A Zn atom (neighbours O at 1.94, 1.98, 2.03 and 2.05 Å; nearest metal Zn at 2.97 Å) in amorphous In-Zn oxide (In:Zn = 1:2) (defect-free, quenched sample 5) was studied in r2SCAN ΔSCF (remark: not checked against measurements; a learned potential made the glass), where its XPS chemical shift ΔEb of the Zn 2p level relative to its mean in the defect-free film equals 0.18 eV.
Within LAK ΔSCF on r2SCAN geometries, a Zn atom (neighbours O at 1.83, 1.88 and 1.89 Å; nearest metal Zn at 2.99 Å; 2.62 Å from the defect) at an O vacancy (charge +2; the missing O was bonded to 4 Zn; nearest metals Zn at 2.1 Å, Zn at 2.6 Å, Zn at 2.8 Å, Zn at 2.9 Å and Ga at 3.5 Å) in a-InGaZnO (In:Ga:Zn = 1:3:6) (remark: not checked against measurements; a learned potential made the glass; without the cell's charged background, about 0.2 eV higher per unit of positive charge) is found to have a XPS chemical shift ΔEb of the Zn 2p level relative to its mean in the defect-free film of 0.70 eV.
Within LAK ΔSCF on r2SCAN geometries, a Zn atom (with a share of the trapped electrons; neighbours O at 1.96, 1.96 and 2.19 Å; nearest metal Ga at 2.51 Å; 1.58 Å from the defect) at an O vacancy holding one H (charge -1; as H on metal; the missing O was bonded to 1 Ga and 2 Zn; nearest metals Zn at 1.6 Å, Ga at 1.7 Å, Zn at 2.1 Å, Zn at 3.2 Å and Ga at 3.3 Å) in a-InGaZnO (In:Ga:Zn = 1:1:2) (remark: not checked against measurements; a learned potential made the glass; it may ionize in a larger cell; metals trap two of the electrons, and in HSE06 such forms are almost never as stable as charge +1; without the cell's charged background, about 0.2 eV higher per unit of positive charge) is found to have a XPS chemical shift ΔEb of the Zn 2p level relative to its mean in the defect-free film of -0.48 eV.
A Zn atom (with a share of the trapped electrons; neighbours O at 2.06 and 2.06 Å; nearest metal Ga at 2.95 Å; 4.62 Å from the defect) at an O vacancy holding one H (charge -1; as H on metal; the missing O was bonded to 2 In, 1 Ga and 1 Zn; nearest metals Zn at 1.9 Å, In at 2.3 Å, In at 2.3 Å, Ga at 2.5 Å and In at 3.4 Å) in a-InGaZnO (In:Ga:Zn = 1:2:1) was studied in HSE06 ΔSCF on r2SCAN geometries (remark: not checked against measurements; a learned potential made the glass; it may ionize in a larger cell; metals trap two of the electrons, and in HSE06 such forms are almost never as stable as charge +1; without the cell's charged background, about 0.2 eV higher per unit of positive charge), where its XPS chemical shift ΔEb of the Zn 2p level relative to its mean in the defect-free film equals -0.25 eV.
A Zn atom (neighbours O at 1.89, 1.92 and 1.97 Å; nearest metal Zn at 2.82 Å; 2.06 Å from the defect) at an O vacancy (charge +2; the missing O was bonded to 4 Zn; nearest metals Zn at 2.1 Å, Zn at 2.4 Å, Zn at 2.6 Å, Zn at 3.0 Å and Ga at 3.2 Å) in amorphous Ga-Zn oxide (Ga:Zn = 1:5) was studied in r2SCAN ΔSCF (remark: not checked against measurements; a learned potential made the glass; includes a lasting rearrangement of the glass; without the cell's charged background, about 0.2 eV higher per unit of positive charge), where its XPS chemical shift ΔEb of the Zn 2p level relative to its mean in the defect-free film equals 0.94 eV.
A Zn atom (neighbours O at 1.82, 1.86 and 2.00 Å; nearest metal Zn at 2.81 Å; 2.62 Å from the defect) at an O vacancy (charge +2; the missing O was bonded to 1 In and 3 Zn; nearest metals In at 1.9 Å, Zn at 2.2 Å, Zn at 2.6 Å, Zn at 3.0 Å and Zn at 3.3 Å) in amorphous In-Zn oxide (In:Zn = 1:1) was studied in r2SCAN ΔSCF (remark: not checked against measurements; a learned potential made the glass; includes a lasting rearrangement of the glass; without the cell's charged background, about 0.2 eV higher per unit of positive charge), where its XPS chemical shift ΔEb of the Zn 2p level relative to its mean in the defect-free film equals 0.60 eV.
Within LAK ΔSCF on r2SCAN geometries, a Zn atom (neighbours O at 1.98, 2.16, 2.17, 2.25 and 2.37 Å; H at 1.74 Å; nearest metal Zn at 2.48 Å; 1.74 Å from the defect) at an O vacancy holding one H (charge +1; as H on metal; the missing O was bonded to 1 In, 1 Ga and 2 Zn; nearest metals Zn at 1.8 Å, Zn at 1.9 Å, In at 2.2 Å, Ga at 2.3 Å and Zn at 3.4 Å) in a-InGaZnO (In:Ga:Zn = 2:1:3) (remark: not checked against measurements; a learned potential made the glass; without the cell's charged background, about 0.2 eV higher per unit of positive charge) is found to have a XPS chemical shift ΔEb of the Zn 2p level relative to its mean in the defect-free film of 0.15 eV.
A Zn atom (bonded to 1 H at 1.79 Å and 3 O at 1.90 to 1.98 Å; bonded to the added H; 1.4 Å into the amorphous In3GaZn2O8 from the interface) at an O vacancy with added 2 H (charge +2; 0.4 Å into the amorphous In3GaZn2O8 from the interface) in a stack of amorphous HfO2 on amorphous In3GaZn2O8 was studied in HSE06 ΔSCF (remark: atoms' shifts narrowly missed their lab check; one small model of the interface), where its Zn 2p core-level shift (CLS) referenced to the same atom in the defect-free cell equals 1.08 eV.
A Zn atom (neighbours O at 1.92, 1.96 and 2.00 Å; H at 1.65 Å; nearest metal Zn at 2.62 Å; 1.65 Å from the defect) at an O vacancy holding one H (charge +1; as H on metal; the missing O was bonded to 1 Ga and 3 Zn; nearest metals Zn at 1.8 Å, Zn at 1.9 Å, Zn at 2.8 Å, Ga at 3.0 Å and Zn at 3.2 Å) in a-Ga-Zn-O (cation ratio Ga:Zn = 1:2) was studied in LAK ΔSCF on r2SCAN geometries (remark: not checked against measurements; a learned potential made the glass; includes a lasting rearrangement of the glass; without the cell's charged background, about 0.2 eV higher per unit of positive charge), where its XPS chemical shift ΔEb of the Zn 2p level relative to its mean in the defect-free film equals 0.31 eV.
A Zn atom (neighbours O at 1.86, 1.90, 1.99 and 2.21 Å; nearest metal Zn at 2.68 Å; 2.4 Å from the defect) at interstitial H (charge +1; as a hydroxyl; nearest metals Zn at 2.4 Å, Zn at 2.4 Å, Zn at 2.4 Å, Zn at 2.7 Å and Ga at 2.7 Å) in a-Ga-Zn-O (cation ratio Ga:Zn = 1:1) was studied in HSE06 ΔSCF on r2SCAN geometries (remark: not checked against measurements; a learned potential made the glass; without the cell's charged background, about 0.2 eV higher per unit of positive charge), where its XPS chemical shift ΔEb of the Zn 2p level relative to its mean in the defect-free film equals 0.24 eV.
Within r2SCAN ΔSCF, a Zn atom (with a share of the trapped electrons; neighbours O at 1.94, 2.10 and 2.41 Å; nearest metal Ga at 2.43 Å; 2.78 Å from the defect) at interstitial H (charge -1; as a hydroxyl; nearest metals In at 2.6 Å, Zn at 2.8 Å, In at 2.8 Å, In at 2.9 Å and In at 3.0 Å) in amorphous In-Ga-Zn oxide (In:Ga:Zn = 3:1:1) (remark: not checked against measurements; a learned potential made the glass; it may ionize in a larger cell; metals trap two of the electrons, and in HSE06 such forms are almost never as stable as charge +1; includes a lasting rearrangement of the glass; without the cell's charged background, about 0.2 eV higher per unit of positive charge) is found to have a XPS chemical shift ΔEb of the Zn 2p level relative to its mean in the defect-free film of 0.01 eV.
Within HSE06 ΔSCF on r2SCAN geometries, a Zn atom (with a share of the trapped electrons; neighbours O at 1.96, 2.00 and 2.05 Å; nearest metal Ga at 2.49 Å; 1.58 Å from the defect) at an O vacancy (charge 0; the missing O was bonded to 2 Ga and 1 Zn; nearest metals Ga at 1.5 Å, Ga at 1.6 Å, Zn at 1.6 Å, Zn at 3.7 Å and Ga at 3.8 Å) in amorphous Ga-Zn oxide (Ga:Zn = 2:1) (remark: not checked against measurements; a learned potential made the glass) is found to have a XPS chemical shift ΔEb of the Zn 2p level relative to its mean in the defect-free film of 0.34 eV.